formula  space group  case  functional  unit cell dimension a [Å]  c lattice constant [Å]  density ρ [g cm⁻³]  mean NN distance [Å]  min. V–1NN distance [Å]  distance from V to its farthest first-shell neighbor [Å]
tetragonal NiMoV2  P4/mmm, no. 123  pressure: 3 GPa  DFT-r2SCAN  4.092  3.091  8.230  2.564  2.564  3.091